Calculated properties

- TiCoPtCu (space group Pmmm): DFT (PBEsol) density of states within about 0.4 eV of the Fermi level 0.425 states/eV per atom
- Ru7Rh5 (space group P-6m2), Au substituting for Rh (next to 9 Rh and 3 Ru), 20% Au: PBEsol+SOC density of states within about 0.4 eV of the Fermi level 1.014 states/eV per atom
- Ta3As (space group I-4): GAM density of states within about 0.4 eV of the Fermi level 0.594 states/eV per atom
- PdCuSn4 (space group Fmmm, no. 69): BEEF-vdW density of states within about 0.4 eV of the Fermi level 0.423 states/eV per atom
- MoW6Al (space group C2/m, no. 12): r2SCAN+SOC density of states within about 0.4 eV of the Fermi level 0.500 states/eV per atom
- Ti2NbZn (space group I4/mmm), neutral N interstitial, 36-atom cell: DFT (PBEsol) density of states within about 0.4 eV of the Fermi level 0.969 states/eV per atom
- blue gold (AuIn2), bismuth-for-indium substitution (Bi_In), substituted fraction x = 1/16: HSE12s density of states within about 0.4 eV of the Fermi level 0.309 states/eV per atom
- Sc3Cu7Zn2 (space group C2/m, no. 12): hybrid DFT (HSE06) density of states within about 0.4 eV of the Fermi level 0.494 states/eV per atom